{"compound": "orthorhombic Cr3FeO6", "space_group": "Cmc2_1, #36", "method": "PBE+U", "net magnetization [μ_B/atom]": 0.2}
{"compound": "tetragonal Fe3CoPd3", "space_group": "I4mm, #107", "method": "DFT-LDA", "net magnetization [μ_B/atom]": 1.5}
{"compound": "Heusler TmAg2In", "method": "GGA-PBE", "net magnetization [μ_B/atom]": 0.4}
{"compound": "perovskite-type Mn4C", "space_group": "Pm-3m, #221", "method": "GGA-PBE", "remark": "doubtful", "net magnetization [μ_B/atom]": 0.0}